Crystal & Symmetry & expt. & Method & Remark & Result \\
\hline
AlMoO3 & R3c & - & r2SCAN+U & - & largest atomic moment 1.72 μB; magnetisation 0.00 T; lead of parallel spins over the best other order -3 meV per magnetic atom \\
PbNiFe3Sb12 & #148 & - & r2SCAN & - & largest atomic moment 1.65 μB; magnetisation 0.00 T; size of the spin polarisation at Fermi level 0.00 %; lead of parallel spins over the best other order -46 meV per magnetic atom \\
PdSc6Te2 & #62 & - & r2SCAN & the magnetic order is undecided & largest atomic moment 0.07 μB; magnetisation 0.02 T; size of the spin polarisation at Fermi level 2 %; lead of parallel spins over the best other order 0.0 meV per magnetic atom \\
FeNi2B3 & Cmcm & - & r2SCAN & - & largest atomic moment 1.61 μB; magnetisation 0.00 T; size of the spin polarisation at Fermi level 0.00 %; lead of parallel spins over the best other order -39 meV per magnetic atom \\
Rb2Ni3SbO8 & P-1 & - & r2SCAN+U & the magnetic order is undecided & largest atomic moment 1.00 μB; magnetisation 0.17 T; lead of parallel spins over the best other order 0.0 meV per magnetic atom \\
Ba6Rb12O & #148 & - & r2SCAN & the magnetic order is undecided & largest atomic moment 0.12 μB; magnetisation 0.04 T; size of the spin polarisation at Fermi level 9 % \\
Mn2HS & Cmcm & - & r2SCAN & the magnetic order is undecided & largest atomic moment 3.44 μB; magnetisation 0.00 T; size of the spin polarisation at Fermi level 0.00 %; lead of parallel spins over the best other order -178 meV per magnetic atom \\
VMg2O3 & #164 & - & r2SCAN & - & largest atomic moment 2.09 μB; magnetisation 0.00 T; lead of parallel spins over the best other order -357 meV per magnetic atom \\
PtFeKO4 & #62 & - & r2SCAN+U & - & largest atomic moment 3.85 μB; magnetisation 0.00 T; lead of parallel spins over the best other order -27 meV per magnetic atom \\
Cu5K6O6 & #65 & - & r2SCAN+U & the magnetic order is undecided & largest atomic moment 0.34 μB; magnetisation 0.03 T; size of the spin polarisation at Fermi level 74 %; lead of parallel spins over the best other order 0.0 meV per magnetic atom \\
CoMoP & #62 & - & r2SCAN & the magnetic order is undecided & largest atomic moment 0.38 μB; magnetisation 0.04 T; size of the spin polarisation at Fermi level 38 %; lead of parallel spins over the best other order 3 meV per magnetic atom \\
Cr7Cs6Te10 & #38 & - & r2SCAN & - & largest atomic moment 3.68 μB; magnetisation 0.05 T; lead of parallel spins over the best other order -36 meV per magnetic atom \\
CrO2 & #87 & CrO2 (P42/mnm): saturation magnetisation 0.647 T (298 K) & r2SCAN & - & largest atomic moment 1.80 μB; magnetisation 0.67 T; size of the spin polarisation at Fermi level 100 %; lead of parallel spins over the best other order 53 meV per magnetic atom \\
Cr8O21 & #2 & - & r2SCAN+U & - & largest atomic moment 2.27 μB; magnetisation 0.00 T; lead of parallel spins over the best other order -15 meV per magnetic atom \\
CrSiS3 & #148 & - & r2SCAN+rVV10 & - & largest atomic moment 2.75 μB; magnetisation 0.00 T; lead of parallel spins over the best other order -34 meV per magnetic atom \\
FeRhO4H2 & #160 & - & r2SCAN+rVV10 & - & largest atomic moment 3.87 μB; magnetisation 0.00 T; lead of parallel spins over the best other order -58 meV per magnetic atom \\
Na4C4As & #166 & - & r2SCAN & the magnetic order is undecided & largest atomic moment 0.05 μB; magnetisation 0.03 T; size of the spin polarisation at Fermi level 28 % \\
Cr2Al4SiB2 & Cmmm & - & r2SCAN & - & largest atomic moment 0.60 μB; magnetisation 0.00 T; size of the spin polarisation at Fermi level 0.00 %; lead of parallel spins over the best other order -9 meV per magnetic atom \\
InRuFeTa & #216 & - & r2SCAN+rVV10 & - & largest atomic moment 2.27 μB; magnetisation 0.00 T; size of the spin polarisation at Fermi level 0.00 %; lead of parallel spins over the best other order -27 meV per magnetic atom \\
Ti3C2H & #164 & - & r2SCAN & the magnetic order is undecided & largest atomic moment 0.19 μB; magnetisation 0.00 T; size of the spin polarisation at Fermi level 0.00 %; lead of parallel spins over the best other order -3 meV per magnetic atom \\
LiCrTe2O6 & #122 & - & r2SCAN+U & - & largest atomic moment 2.43 μB; magnetisation 0.24 T; lead of parallel spins over the best other order 1 meV per magnetic atom \\
Fe3Ge2O8 & #14 & - & r2SCAN+U & - & largest atomic moment 3.99 μB; magnetisation 0.32 T; lead of parallel spins over the best other order -37 meV per magnetic atom \\
Co2K2O5 & #64 & - & r2SCAN+U+rVV10 & - & largest atomic moment 2.79 μB; magnetisation 0.00 T; lead of parallel spins over the best other order -517 meV per magnetic atom \\
In2Zr6N & #225 & - & r2SCAN & the magnetic order is undecided & largest atomic moment 0.06 μB; magnetisation 0.06 T; size of the spin polarisation at Fermi level 68 %; lead of parallel spins over the best other order 3 meV per magnetic atom \\